Computed values

HSE06 on r2SCAN geometries predicts that an O atom (neighbours Ga at 1.88 Å (which has 4 O), Ga at 1.90 Å (3 O), Zn at 2.03 Å (4 O), Ga at 2.21 Å (5 O); 2.71 Å from the defect) at interstitial H (charge -1; as H on metal; nearest metals Ga at 1.5 Å, Ga at 2.7 Å, Ga at 2.8 Å, Ga at 3.2 Å and Zn at 3.4 Å) in amorphous Ga-Zn oxide (Ga:Zn = 5:1) (remark: such values missed their lab check; a learned potential made the glass; usually not the lowest form at this charge) has a ¹⁷O C_Q of -2.62 MHz and a quadrupolar asymmetry parameter η_Q of 0.86.

DFT-r2SCAN predicts that an O atom (bonded to 1 In, 1 Ga and 1 Zn; 3.99 Å from the defect) at interstitial H (charge +1; as a hydroxyl; nearest metals Zn at 2.4 Å, In at 2.5 Å, Zn at 2.5 Å, Ga at 2.6 Å and Zn at 2.7 Å) in amorphous phase of In-Ga-Zn-O with 3:2:1 cation stoichiometry (remark: such values missed their lab check; a learned potential made the glass) has a ¹⁷O C_Q of 5.42 MHz and a quadrupolar asymmetry parameter η_Q of 0.64.